Simulation summary

crystal, space group, method, result, lab value
orthorhombic TlAgHgTeSe, No. 62, r2SCAN+rVV10, density 8.46 g/cm3; energy relative to competing phases 38 meV/atom; cohesion energy 2.51 eV per atom, -
cubic SmCd3 intermetallic, No. 225, r²SCAN, density 8.71 g/cm3; energy relative to competing phases -2 meV/atom; DOS at the Fermi level 0.32 per eV per atom, -
orthorhombic K3VO4 (tripotassium orthovanadate), No. 31, r²SCAN, density 2.40 g/cm3; cohesion energy 4.65 eV per atom, -
rhombohedral ZrV2O7 (zirconium pyrovanadate), No. 148, r²SCAN, density 2.61 g/cm3; energy relative to competing phases -41 meV/atom; cohesion energy 6.38 eV per atom, "ZrV2O7 (cubic, Pa-3): density 3.0223 g/cm³ (ceramic, 300 K, XRD Rietveld refinement)"